DFT results

We ran r2SCAN+D3(BJ) on a nanosheet of Sn3MgO4 (C2/m) (number of layers: 1) and found that its formation energy is -1.57 eV per atom.
When Ti4PbSiN2 (P2/m) is calculated with r2SCAN+rVV10, the calculated band gap is 0.00 eV.
When a Rh-for-Co substitution (next to 6 Co, 3 Ni and 3 Pd) in Ni3Pd2Co2 (R3m) (25% Rh doping) is calculated with DFT-r2SCAN (remark: doubtful), the density of states within about 0.4 eV of the Fermi level is 1.087 states/eV per atom.
When Li2AgNaBa4Te4F4 (I-42m) is calculated with M05, the calculated band gap is 4.39 eV.
We ran DFT-r2SCAN on the (10-11) face of hexagonal hafnium diboride (6.4 Å thick layer) and found that its calculated band gap is 0.00 eV. In experiments on bulk HfB2 (P6/mmm), the band gap is 0 eV (a metal, no gap).
When the (11-20) face of MnSc2MgO6 (R-3) (10.5 Å thick layer) is calculated with DFT-HSE06, the calculated band gap is 3.01 eV.
We ran TM on a S-for-O substitution in A-site-ordered perovskite Cu3Ru4LaO12 (1/24 substitution) and found that its density of states within about 0.4 eV of the Fermi level is 0.756 states/eV per atom.
When the (010) face of ordered Ga0.4Al0.6As0.2Sb0.8 (Cm) (8.6 Å thick layer) is calculated with DFT-HSE06, the mean distance to the nearest neighbour is 2.570 Å, the distance between the film's outermost nuclei is 7.114 Å and the shortest distance between two atoms is 2.427 Å.
We ran DFT-HSE06 on a Te-for-P substitution (9-fold site) in Ni12Ca2P7 (P-6) (1/14 substitution) and found that its substitution energy is 1.38 eV.
We ran GAM on Mn2CuS4 (Fd-3m) (remark: doubtful: it includes the strain energy of another functional's geometry) and found that its formation energy is -0.19 eV per atom.
When the (100) face of MoTa2 (C2/m) (4.0 Å thick layer) is calculated with HSEsol, the work function is 4.21 eV.
When a Pt-for-Au substitution in CuAu (Pm-3m) (1/16 substitution) is calculated with HSEsol, the density of states within about 0.4 eV of the Fermi level is 0.222 states/eV per atom.